DFT results

With GGA-PBE, we obtain for Pb3Sn2S2Se3 (R-3m) a lattice constant a of 4.292 Å, a lattice constant c of 52.60 Å, a density of 6.888 g/cm³, a mean distance to the nearest neighbour of 3.015 Å, a shortest distance from Sn to its first shell of neighbours of 2.953 Å and a longest distance from Sn to its first shell of neighbours of 3.031 Å.